Simulation summary

In the lab, TiN (Fm-3m) at ambient pressure shows a bulk modulus of 277 GPa.
Task: estimate the DFT (PBEsol) result for rocksalt titanium mononitride (P = 7.5 GPa).
Answer: K0 334 GPa

In experiments on Rh (Fm-3m), the bulk modulus is 270.4 GPa (298 K, isothermal).
Q: What does DFT (PBEsol) give for face-centered cubic metallic rhodium?
A: The K0 is 297 GPa.

Task: estimate the MACE-MPA-0 (machine-learned potential) result for MoAl2 in P6/mmm, #191.
Answer: K0 160 GPa

Task: estimate the MACE-MPA-0 (machine-learned potential) result for AlTiCN in R3m.
Answer: K0 222 GPa